According to BLYP, the neutral In_{P} defect (next to 1 Al and 3 In) in InAl3P3As [R3m, #160] (32 atoms per supercell, pure elements as reference) (remark: doubtful: it includes the strain energy of another functional's geometry) has a formation energy E_f of 3.1 eV.